{"compound": "substrate-free HfO2 film 8 cation layers thick, cut parallel to the (112) plane of the tetragonal P42/nmc crystal", "system": "indexed with a = 3.6 Å, b = 3.6 Å, c = 5.2 Å, coverage of 4 H2O per 36 Å² on each surface", "method": "r²SCAN on r²SCAN+rVV10 geometries", "remark": "not checked against measurements; it may have no barrier to the lower form; some molecules are loosely bound and turn easily; sensitive to the arrangement of H; only metastable", "magnitude of the difference between its faces' vacuum levels [eV]": 0.00}
{"compound": "substrate-free Hf0.5Zr0.5O2 film 6 cation layers thick, cut parallel to the (010) plane of the monoclinic P21/c crystal", "system": "hafnium and zirconium occupying alternate planes, 2 H2O added to each face of the 27 Å² cell", "method": "PBEsol on r²SCAN+rVV10 geometries", "remark": "not checked against measurements; sensitive to the arrangement of H", "magnitude of the difference between its faces' vacuum levels [eV]": 0.02}
{"compound": "unsupported 8-cation-layer (110) slab cleaved from ferroelectric o-ZrO2 (Pca21)", "system": "polarization along c, NH substituted for O on both surfaces, 1 per surface per 37 Å² cell", "method": "r²SCAN on r²SCAN+rVV10 geometries", "remark": "not checked against measurements; sensitive to the arrangement of H", "magnitude of the difference between its faces' vacuum levels [eV]": 0.01}
{"compound": "suspended 8-cation-layer-thick TiO2 membrane cut parallel to the (100) plane of anatase (I41/amd)", "system": "2 adsorbed NH3 per face in a 2×1 cell (72 Å²)", "method": "r²SCAN+rVV10", "remark": "not checked against measurements; sensitive to the arrangement of H", "magnitude of the difference between its faces' vacuum levels [eV]": 0.00, "change in ionisation energy from the bare film (from the bulk band edge, mean of both faces) [eV]": -1.26}